r2SCAN-D4/SMD//B3LYP-D4 with 12 explicit outer waters run on reaction [Fe(H2O)6]²⁺ + C2H2N3⁻ ⇌ [Fe(C2H2N3)(H2O)5]⁺ + H2O in aqueous solution, ligand, in any protonation state: 1,2,4-triazole (remark: the same calculation in ωB97M-V/SMD missed its lab check; the method's mean absolute error on like measurements is 1.9 log units) finished: log10 of the association constant at 25 °C = 5.3
LC-ωPBE-D3(BJ)/SMD//B3LYP-D4 with no outer waters run on aqueous equilibrium [Ce(H2O)8]³⁺ + HPO4²⁻ ⇌ [Ce(HPO4)(H2O)8]⁺, ligand, in any protonation state: phosphate (remark: the same calculation in ωB97M-V/SMD missed its lab check; the method's mean absolute error on like measurements is 8.8 log units) finished: log10 of the association constant at 25 °C = 12.9
r2SCAN-D4/SMD//B3LYP-D4 with no outer waters run on the aqueous equilibrium [Co(H2O)6]²⁺ + C2H4O7P2⁴⁻ ⇌ [Co(C2H4O7P2)(H2O)4]²⁻ + 2 H2O, ligand, in any protonation state: 1-hydroxyethane-1,1-diphosphonate (remark: the same calculation in ωB97M-V/SMD missed its lab check; the method's mean absolute error on like measurements is 8.8 log units) finished: log10 of the association constant at 25 °C = 30.4
PBE0-D3(BJ)/SMD//B3LYP-D4 with 12 explicit outer waters run on the aqueous equilibrium [Co(H2O)6]²⁺ + C2H3N4⁻ ⇌ [Co(C2H3N4)(H2O)5]⁺ + H2O, ligand, in any protonation state: 3-amino-1,2,4-triazole (remark: the same calculation in ωB97M-V/SMD missed its lab check; the method's mean absolute error on like measurements is 2.2 log units) finished: log10 of the association constant at 25 °C = 8.2
ωB97M-V/SMD//B3LYP-D4 with 12 explicit outer waters run on aqueous equilibrium [Ga(H2O)6]³⁺ + C10H12N2O8⁴⁻ ⇌ [Ga(C10H12N2O8)]⁻ + 6 H2O, ligand, in any protonation state: ethylenediaminetetraacetate (remark: this method missed its lab check; the method's mean absolute error on like measurements is 1.8 log units; a structure keeps a stray imaginary mode) finished: log10 of the association constant at 25 °C = 37.8, Δ_rG° at 25 °C = -215.8 kJ/mol
ωB97M-V/SMD//B3LYP-D4 with no outer waters run on [Ru(H2O)6]3+ + C3H10N2 = [Ru(C3H10N2)(H2O)4]3+ + 2 H2O (aqueous), ligand, in any protonation state: 1,3-diaminopropane (remark: this method missed its lab check; the method's mean absolute error on like measurements is 8.1 log units) finished: log10 of the association constant at 25 °C = 28.7, Δ_rG° at 25 °C = -163.6 kJ/mol
ωB97M-V/SMD//B3LYP-D4 with 12 explicit outer waters run on the aqueous equilibrium [SnCl3]⁻ + Cl⁻ ⇌ [SnCl4]²⁻ (remark: this method missed its lab check; the method's mean absolute error on like measurements is 1.8 log units; a species may have a lower form) finished: log10 of the association constant at 25 °C = -2.4, Δ_rG° at 25 °C = 13.8 kJ/mol
ωB97M-V/C-PCM//B3LYP-D4 with no outer waters run on the aqueous equilibrium [Cu(C2H3N3)(OH)] + C2H2N3⁻ ⇌ [Cu(C2H2N3)2]⁻ + H2O, ligand, in any protonation state: 1,2,4-triazole (remark: the same calculation in ωB97M-V/SMD missed its lab check) finished: log10 of the association constant at 25 °C = 12.0
DLPNO-CCSD(T)/CBS//B3LYP-D4 plus ωB97M-V/SMD solvation with no outer waters run on aqueous-phase ligand substitution [Zn(H2O)6]²⁺ + C3H6NO2⁻ → [Zn(C3H6NO2)(H2O)4]⁺ + 2 H2O, ligand, in any protonation state: L-alaninate (remark: the same calculation in ωB97M-V/SMD missed its lab check; the method's mean absolute error on like measurements is 9.5 log units) finished: log10 of the association constant at 25 °C = 13.8
ωB97M-V/C-PCM//B3LYP-D4 with no outer waters run on reaction of [Zn(H2O)6]²⁺ with C4H5NO4²⁻ in water to give [Zn(C4H5NO4)(H2O)3] and 3 H2O, ligand, in any protonation state: L-aspartate (remark: the same calculation in ωB97M-V/SMD missed its lab check) finished: log10 of the association constant at 25 °C = 25.6
PBE0-D3(BJ)/SMD//B3LYP-D4 with 12 explicit outer waters run on reaction [Bi(H2O)8]³⁺ + H3SiO4⁻ ⇌ [Bi(H3SiO4)(H2O)7]²⁺ + H2O in aqueous solution, ligand, in any protonation state: silicate (remark: the same calculation in ωB97M-V/SMD missed its lab check; the method's mean absolute error on like measurements is 2.2 log units) finished: log10 of the association constant at 25 °C = 5.5
ωB97M-V/SMD//B3LYP-D4 with 12 explicit outer waters plus a DLPNO-CCSD(T) correction found without them run on reaction [Co(H2O)6]³⁺ + C2H3O2⁻ ⇌ [Co(C2H3O2)(H2O)5]²⁺ + H2O in aqueous solution, ligand, in any protonation state: acetate (remark: the same calculation in ωB97M-V/SMD missed its lab check; the method's mean absolute error on like measurements is 2.3 log units) finished: log10 of the association constant at 25 °C = 6.9
ωB97M-V/SMD//B3LYP-D4 with no outer waters run on reaction [Ce(H2O)8]³⁺ + C2H3O2⁻ ⇌ [Ce(C2H3O2)(H2O)7]²⁺ + H2O in aqueous solution, ligand, in any protonation state: acetate (remark: this method missed its lab check; the method's mean absolute error on like measurements is 8.1 log units) finished: log10 of the association constant at 25 °C = 7.8, Δ_rG° at 25 °C = -44.5 kJ/mol
ωB97M-V/SMD//B3LYP-D4 with 12 explicit outer waters run on reaction [Fe(H2O)6]³⁺ + C3H6NO2⁻ ⇌ [Fe(C3H7NO2)(OH)(H2O)4]²⁺ + H2O in aqueous solution, ligand, in any protonation state: L-alaninate (remark: this method missed its lab check; the method's mean absolute error on like measurements is 1.8 log units) finished: log10 of the association constant at 25 °C = 8.8, Δ_rG° at 25 °C = -50.3 kJ/mol
DLPNO-CCSD(T)/CBS//B3LYP-D4 plus ωB97M-V/SMD solvation with no outer waters run on the aqueous equilibrium [Cd(H2O)7]²⁺ + HPO4²⁻ ⇌ [Cd(HPO4)(H2O)5] + 2 H2O, ligand, in any protonation state: phosphate (remark: the same calculation in ωB97M-V/SMD missed its lab check; the method's mean absolute error on like measurements is 9.5 log units) finished: log10 of the association constant at 25 °C = 11.7
r2SCAN-D4/SMD//B3LYP-D4 with no outer waters run on the aqueous equilibrium [Ni(NH3)2(H2O)4]²⁺ + NH3 ⇌ [Ni(NH3)3(H2O)3]²⁺ + H2O (remark: the same calculation in ωB97M-V/SMD missed its lab check; the method's mean absolute error on like measurements is 8.8 log units) finished: log10 of the association constant at 25 °C = 4.3
PBE0-D3(BJ)/SMD//B3LYP-D4 with no outer waters run on aqueous complexation of [Co(H2O)6]³⁺ with the dianion C2H6O7P2²⁻ yielding [Co(C2H6O7P2)(H2O)4]⁺ plus 2 H2O, ligand, in any protonation state: 1-hydroxyethane-1,1-diphosphonate (remark: the same calculation in ωB97M-V/SMD missed its lab check; the method's mean absolute error on like measurements is 8.8 log units) finished: log10 of the association constant at 25 °C = 29.1
r2SCAN-D4/SMD//B3LYP-D4 with 12 explicit outer waters run on binding of F⁻ to [TiF3(H2O)3] in water to give [TiF4(H2O)2]⁻ and H2O (remark: the same calculation in ωB97M-V/SMD missed its lab check; the method's mean absolute error on like measurements is 1.9 log units) finished: log10 of the association constant at 25 °C = 2.8
PBE0-D3(BJ)/SMD//B3LYP-D4 with 12 explicit outer waters run on the aqueous equilibrium [Fe(H2O)6]³⁺ + C7H5N2⁻ ⇌ [Fe(C7H6N2)(OH)(H2O)4]²⁺ + H2O, ligand, in any protonation state: benzimidazole (remark: the same calculation in ωB97M-V/SMD missed its lab check; the method's mean absolute error on like measurements is 2.2 log units) finished: log10 of the association constant at 25 °C = 13.8
PBE0-D3(BJ)/SMD//B3LYP-D4 with 12 explicit outer waters run on the aqueous equilibrium [Cu(H2O)6]²⁺ + C2H3N3 ⇌ [Cu(C2H3N3)(H2O)5]²⁺ + H2O, ligand, in any protonation state: 1,2,4-triazole (remark: the same calculation in ωB97M-V/SMD missed its lab check; the method's mean absolute error on like measurements is 2.2 log units) finished: log10 of the association constant at 25 °C = 3.2
DLPNO-CCSD(T)/CBS//B3LYP-D4 plus ωB97M-V/SMD solvation with no outer waters run on [Ga(H2O)6]^3+ + CH4N2S <=> [Ga(CH4N2S)(H2O)5]^3+ + H2O (aqueous), ligand, in any protonation state: thiourea (remark: the same calculation in ωB97M-V/SMD missed its lab check; the method's mean absolute error on like measurements is 9.5 log units) finished: log10 of the association constant at 25 °C = -0.8
r2SCAN-D4/SMD//B3LYP-D4 with no outer waters run on reaction [Cu(H2O)4]⁺ + NH2OH ⇌ [Cu(NH2OH)(H2O)3]⁺ + H2O in aqueous solution, ligand, in any protonation state: hydroxylamine (remark: the same calculation in ωB97M-V/SMD missed its lab check; the method's mean absolute error on like measurements is 8.8 log units) finished: log10 of the association constant at 25 °C = 7.0
DLPNO-CCSD(T)/CBS//B3LYP-D4 plus ωB97M-V/SMD solvation with no outer waters run on aqueous-phase reaction [Zn(H2O)6]²⁺ + C2H6O2 → [Zn(C2H6O2)(H2O)4]²⁺ + 2 H2O, ligand, in any protonation state: ethylene glycol (remark: the same calculation in ωB97M-V/SMD missed its lab check; the method's mean absolute error on like measurements is 9.5 log units) finished: log10 of the association constant at 25 °C = 1.0
PBE0-D3(BJ)/SMD//B3LYP-D4 with 12 explicit outer waters run on aqueous equilibrium [Sn(H2O)6]⁴⁺ + F⁻ ⇌ [SnF(H2O)5]³⁺ + H2O (remark: the same calculation in ωB97M-V/SMD missed its lab check; the method's mean absolute error on like measurements is 2.2 log units) finished: log10 of the association constant at 25 °C = 10.4